{"formula": "boron silicon oxynitride glass (Si/(B+Si) = 0.33, N/(N+O) = 0.5)", "xc": "r2SCAN+rVV10", "remark": "a learned potential made the glass", "clamped-ion relative permittivity": 2.89, "zero-frequency dielectric constant": 4.98}
{"formula": "CH glass (1.738 g/cm3)", "xc": "r2SCAN+rVV10", "remark": "a learned potential made the glass", "clamped-ion relative permittivity": 4.16, "zero-frequency dielectric constant": 4.35}